LDA run on Hf4N2AsSb [#187] finished: E_form = -1.4 eV/atom
r²SCAN+SOC run on Sr2ZnBi2 [Cmc21] finished: E_form = -0.8 eV/atom
r²SCAN+D4 run on rubidium actinium telluride RbAcTe2 [#194] finished: E_form = -1.8 eV/atom
TM run on ordered Mg0.5Cd0.5Te0.5S0.5 [#6] finished: E_form = -0.7 eV/atom